Calculated properties

| compound | space group | system | functional | remark | result |
|---|---|---|---|---|---|
| gas-phase ion-pair formation e⁻ + SiMe(OMe) → Si(OMe)⁺ + CH3⁻ + e⁻ | - | - | CCSD(T)//ωB97X-D3(BJ) | not checked against measurements | thermochemical threshold energy at 0 K 9.30 eV |
| α-cristobalite SiO₂(101) with 4.9 single Si-OH groups per nm² | - | reaction O-Hf(NEtMe)3* → O-Hf(NEtMe)(NMeCHMe)* + HNEtMe (hydrogen transfer between ligands; following O-H* + Hf(NEtMe)4 → O-Hf(NEtMe)3* + HNEtMe; the grafted Hf is bonded to one O and one OH of the surface), 1.63 nm² cell | HSE06-D3(BJ)//r2SCAN+rVV10 | not checked against measurements; other bonds change too | reverse barrier (from the adsorbed products) 0.82 eV; overall barrier (largest rise from any state to a later one, desorption included) 1.84 eV |
| Ni₃Sn | Pmmn | with the a axis shorter than b | RPBE | - | lattice constant a 4.3139 Å; lattice constant b 5.3911 Å; lattice constant c 4.5991 Å |
| elementary step Rh(CH₂CHCH₂)(CO)₂* + O* → Rh(CH₂CHCH₂)(CO)* + CO₂* on Rh(111) | - | - | harmonic transition-state theory on r2SCAN+rVV10//rev-vdW-DF2 | the same calculation in rev-vdW-DF2 missed its lab check on barriers; the path may rise further; only an estimate, as no saddle converged; the slab's lower magnetic state isn't used | log10 of the forward rate constant in s⁻¹ (200 °C, per site at unit coverages) -6.4; log10 of the forward rate constant in s⁻¹ (300 °C, per site at unit coverages) -3.0; log10 of the forward rate constant in s⁻¹ (400 °C, per site at unit coverages) -0.6; log10 of the backward rate constant in s⁻¹ (300 °C, per site at unit coverages) 3.6 |
| MgRuSn4 | I4/mcm | r2SCAN structure | LAK + Boltzmann transport with a constant mean free path | the same calculation in r2SCAN missed its lab check; the mean Hall coefficient's sign depends on the scattering that is assumed; so anisotropic that a polycrystal's value can lie far from the mean | ordinary weak-field Hall coefficient at 295 K (negative if electron-like) (field along a) -18.8 ×10⁻¹⁰ m³/C; ordinary weak-field Hall coefficient at 295 K (negative if electron-like) (field along c) -22.5 ×10⁻¹⁰ m³/C; ordinary weak-field Hall coefficient at 295 K (negative if electron-like) (averaged over directions) -20.0 ×10⁻¹⁰ m³/C |
| free-standing (0001) film of 8 cation layers cut from layered hexagonal (P63/mmc) ZnO | - | indexed on a 3.4 × 3.4 × 4.4 Å cell, bare | one-shot HSE06 on r2SCAN+rVV10 orbitals and geometries | not checked against measurements | surface energy (mean of both faces) 0.37 J/m2; energy relative to the bulk wurtzite (P63mc) phase 189.2 meV per cation; energy of the crystal that it was cut from relative to the bulk wurtzite (P63mc) phase 130.2 meV per cation |
| Si(111), with one H on each top Si atom | - | etch step (*Si)SiH(OH)2 + H(g) → *Si• + SiH2(OH)2(g) (H• breaking the last Si-Si back bond), 1.15 nm² cell | rev-vdW-DF2//r2SCAN+rVV10 | not checked against measurements | reaction energy (from the separated reactants to the separated products) -1.05 eV; reaction energy (from the separated reactants to the adsorbed products, before desorption) -1.34 eV; desorption energy of the gaseous product 0.29 eV |
| gas-phase dissociation AlH2(OtBu) → AlH(OtBu) + H | - | - | r2SCAN-D4//ωB97X-D3(BJ) | not checked against measurements | bond dissociation energy at 0 K 3.39 eV |
| amorphous multicomponent oxide with In, Ga and Zn cations in a mole ratio of 5:1:3 | - | O atom (bonded to 4 In at 2.12 to 2.29 Å), defect-free, quenched sample 4 | r2SCAN with semicore states | such values missed their lab check; a learned potential made the glass | quadrupole coupling C_Q of ¹⁷O 4.07 MHz |
| KCu₄Sb₂ | R3̄m | r2SCAN structure | GGA-PBEsol | - | ballistic conductance per area (across the (0001) plane) 0.0294 ×10¹⁵ S/m²; ballistic conductance per area (across the (10-10) plane) 0.441 ×10¹⁵ S/m²; ballistic conductance per area (across the (11-20) plane) 0.421 ×10¹⁵ S/m²; ballistic conductance per area (across the (10-11) plane) 0.437 ×10¹⁵ S/m² |
| pristine RuAl(110) | - | surface Ru atom (bonded to 6 Al and 4 Ru, and to B and Cl of the adsorbate; 0.1 Å above the adsorbate-free surface's top heavy atom; one of 2 alike) beside reacted BCl3 (split into BCl2 (on Ru) and Cl (on Al and Ru)), coverage 1.00 per nm² | RPBE ΔSCF on r2SCAN+rVV10 geometries | its lab check passed, but had no case like this; its calibration, in a metal, may not carry over; other products may be lower | core-level Ru 3d5/2 binding energy (from the Fermi level, calibrated to one measured line) 278.95 eV |
| Al_In-H complex near the amorphous Al₂O₃/bixbyite In₂O₃(001) interface | - | 6.6 Å into the bixbyite In2O3 from interface 1 | HSE | one site in one model; not checked against measurements | binding energy (positive if bound) relative to interstitial H 7.3 Å into the bixbyite In2O3 (Fermi level at mid-gap of bixbyite In2O3) 0.22 eV; binding energy (positive if bound) relative to interstitial H 7.3 Å into the bixbyite In2O3 (Fermi level at the CBM of bixbyite In2O3) 0.22 eV |
| the gas-phase oxidative addition Ir(Me-amd)(CO) + SiH4 → IrH(Me-amd)(SiH3)(CO) | - | Me-amd: N,N'-dimethylacetamidinate | collision theory for hard spheres 5 Å across | not checked against measurements; no saddle was found, and the real rate may be far lower; may be far slower at low pressure | log10 of an upper bound on the rate constant in cm³ molecule⁻¹ s⁻¹ (100 °C, high-pressure limit) -9.4; log10 of an upper bound on the rate constant in cm³ molecule⁻¹ s⁻¹ (200 °C, high-pressure limit) -9.3; log10 of an upper bound on the rate constant in cm³ molecule⁻¹ s⁻¹ (300 °C, high-pressure limit) -9.3; log10 of an upper bound on the rate constant in cm³ molecule⁻¹ s⁻¹ (400 °C, high-pressure limit) -9.3 |
| single W-for-Ti substitution 0.6 Å deep in the Si/Ti-terminated C54-TiSi₂(131) slab | - | axes a < b < c | BEEF-vdW on rescaled rev-vdW-DF2 geometries | the same calculation in rev-vdW-DF2 missed its lab check on pure metals | substitution energy (W taken from solid W, Ti returned to solid Ti) 0.55 eV; segregation energy (from the like site 4.6 Å deep, negative if this site is favored) 0.01 eV |
| Ge–Ge bond rupture on H₂O attack in aqueous medium (germanium represented by the cluster GeF₃–GeH₃) | - | 3 further explicit waters, in pure water, associative path | ωB97M-V/C-PCM//B3LYP-D4 | this method missed its lab check | Gibbs energy of the reactant complex relative to the separated reactants (25 °C) 37.2 kJ/mol; Gibbs energy of the first intermediate relative to the separated reactants (adduct, 25 °C) 7.3 kJ/mol; Gibbs energy of the second intermediate relative to the separated reactants (adduct, 25 °C) 20.1 kJ/mol; Gibbs energy of the third transition state relative to the separated reactants (Ge-Ge breaks and 2 H transfers, 25 °C) 195.4 kJ/mol; Gibbs energy of the product complex relative to the separated reactants (25 °C) 27.6 kJ/mol |
| the gas-phase dissociative ionization e⁻ + ZrFCl → ZrCl⁺ + F + 2 e⁻ | - | - | CCSD(T)//ωB97X-D3(BJ) | not checked against measurements | thermochemical threshold energy at 0 K 13.43 eV |
| Ta₆Zn₇ | R3̄m | - | r2SCAN+rVV10//rev-vdW-DF2 | not checked against measurements | formation energy -0.16 eV/atom |
| Cu | Fm-3m | interstitial S, most stable site, S next to 6 Cu, S taken from S2 gas | r2SCAN+rVV10 on rescaled r2SCAN geometries | not checked against measurements | solution energy (without zero-point energy) 2.09 eV; solution energy (with zero-point energy from r2SCAN) 2.13 eV |
| a-InGaZnO₄ (cooling rate 3 K/ps) | - | O atom (bonded to 1 In, 2 Ga and 1 Zn; 3.81 Å from the defect) at an O vacancy holding one H (charge +1; as H on metal; the missing O was bonded to 2 Ga and 2 Zn; nearest metals Zn at 1.6 Å, Zn at 2.2 Å, Ga at 2.3 Å, Ga at 2.6 Å and Ga at 3.5 Å) | r²SCAN | such values missed their lab check; a learned potential made the glass | quadrupole coupling C_Q of ¹⁷O -3.17 MHz; field-gradient asymmetry η 0.73 |
| one HF molecule on free-standing monolayer 1H-WS2 with two S vacancies, one in each face and as close as they can be | - | dissociated and chemisorbed | r2SCAN+rVV10 | one such state, which may not be the lowest | largest displacement of an atom of the sheet 0.22 Å; net spin moment 0.00 μB |
| C₆H₆ overlayer on Mo(111) | - | 1.55 nm² cell | optB88-vdW//rev-vdW-DF2 | not checked against measurements; a forced packing, past saturation | mean adsorption energy per adsorbate (negative if bound) (3.2 per nm²) -0.96 eV |
| Si₃N₄ on (111)-oriented Si | - | N atom (bonded to 1 H at 1.01 Å and 2 Si at 1.70 to 1.75 Å; 4.6 Å into the amorphous Si3N4 from the interface) in a stack | HSE06 ΔSCF | atoms' shifts narrowly missed their lab check; one small model of the interface | core-level N 1s binding-energy shift (relative to the mean line inside the amorphous Si3N4) 0.33 eV |
| zinc-blende InP | - | Ge at the P position (Ge_P), charge -1 | r²SCAN | - | displacement of Ge from the lattice site 0.00 Å |
| amorphous multicomponent oxide with In, Ga and Zn cations in a mole ratio of 1:1:4 | - | O atom (bonded to 1 Ga and 3 Zn at 1.87 to 2.14 Å), defect-free, quenched sample 1 | r2SCAN with semicore states | such values missed their lab check; a learned potential made the glass | quadrupole coupling C_Q of ¹⁷O 2.70 MHz |
| amorphous multicomponent oxide with In, Ga and Zn cations in a mole ratio of 3:1:1 | - | O atom (neighbours Ga at 1.86 Å (which has 4 O), In at 2.14 Å (6 O), In at 2.19 Å (6 O), In at 2.39 Å (4 O); 3.27 Å from the defect) at an O vacancy holding one H (charge -1; as H on metal; the missing O was bonded to 2 In and 2 Zn; nearest metals Zn at 2.0 Å, In at 2.3 Å, In at 2.4 Å, Ga at 2.5 Å and Zn at 2.6 Å) | r2SCAN ΔSCF | not checked against measurements; a learned potential made the glass; it may ionize in a larger cell; metals trap two of the electrons, and in HSE06 such forms are almost never as stable as charge +1; without the cell's charged background, about 0.2 eV higher per unit of positive charge | core-level O 1s binding-energy shift (relative to its element's mean in the defect-free film) 0.32 eV |
| Os | P6₃/mmc | substitutional Zn solute on the Os site at the (0001) deformation fault (I2) | PBEsol on r2SCAN geometries | not checked against measurements; the reference site may not be converged | segregation energy (on the site nearest the fault plane, negative if bound) -0.539 eV |
| elementary step CH₂CHCH(CH₂)O* + O* → CH₂CH(O)CHCH* + OH* on Ir(111) | - | - | harmonic transition-state theory on optB88-vdW//rev-vdW-DF2 | the same calculation in rev-vdW-DF2 missed its lab check on barriers | log10 of the forward rate constant in s⁻¹ (200 °C, per site at unit coverages) -0.7; log10 of the forward rate constant in s⁻¹ (300 °C, per site at unit coverages) 1.7; log10 of the forward rate constant in s⁻¹ (400 °C, per site at unit coverages) 3.4; log10 of the backward rate constant in s⁻¹ (300 °C, per site at unit coverages) 4.8 |
| freestanding (1̄01)-oriented monoclinic HfO₂ (P21/c) thin film with a thickness of 8 cation layers | - | with 3 H2O taken up on each face per 35 Å² cell | r2SCAN+rVV10 | not checked against measurements; sensitive to the arrangement of H | mean bond length of OH bound to 3 cations (at the face with the lower vacuum level) 2.29 Å; mean Bader charge of OH bound to 3 cations (at the face with the lower vacuum level) -0.70 e; mean bond length of H2O bound to 1 cation (at the face with the lower vacuum level) 2.25 Å; mean Bader charge of H2O bound to 1 cation (at the face with the lower vacuum level) -0.02 e |
| gaseous [GaMe2(OMe)]2 | - | - | PBE0-D3(BJ) | - | Ga-C distance (centre to ligand) 1.955 Å; Ga-O distance (centre to ligand) 1.962 Å; intrinsic atomic orbital charge on the central Ga 1.00 e; Bader charge on the central Ga 1.55 e; distance between the two central atoms 2.971 Å |
| Si₂N₂O | Cmc2₁ | silicon–oxygen divacancy (Vac_Si–Vac_O), charge -1, spin 1/2, about C1 symmetry, nucleus: N with 2 Si at 1.63 Å, 2.98 Å from the atom with the most spin | DD-PBE0 on HSE06 geometries | - | isotropic ¹⁴N hyperfine coupling a 16.5 MHz; axial ¹⁴N hyperfine coupling b (A∥ = a + 2b) 2.63 MHz; quadrupole coupling eQVzz/h of ¹⁴N -1.31 MHz; net spin on the atom (in its Voronoi cell) 0.052 electrons |
| amorphous carbon-doped silicon oxide (SiCOH) with a methyl/Si molar ratio of two thirds (represented by Si₂₇C₁₈O₄₅H₅₄) | - | reaction Si-CH3 + H2 → Si-H + CH4 of one molecule with one Si-CH3 bond, at one 1.84 Å bond picked as typical, with the attacked Si bonded to 3 O and 1 C, and the leaving C to 3 H and 1 Si at angles of 110°, 110° and 111° to the bond, with the molecule beside it, before it reacts | r2SCAN+rVV10 | the glass is a bond-switching model | Bader charge of the attacked Si 3.15 e; Bader charge of the leaving C -0.76 e; Bader charge of the molecule's attacking H 0.01 e; Bader charge of the transferred H -0.01 e |
| Mg₃Ir | P6₃cm | r2SCAN structure | PBEsol + Boltzmann transport with a constant mean free path | not checked against measurements | transverse orbital magnetoresistance Δρ/ρ (averaged over three axes, with field times mean free path at 100 T nm) 8.4 %; transverse orbital magnetoresistance Δρ/ρ (averaged over three axes, with field times mean free path at 1000 T nm) 110 %; longitudinal orbital magnetoresistance Δρ/ρ (averaged over three axes, with field times mean free path at 100 T nm) 3.3 %; longitudinal orbital magnetoresistance Δρ/ρ (averaged over three axes, with field times mean free path at 1000 T nm) 33 % |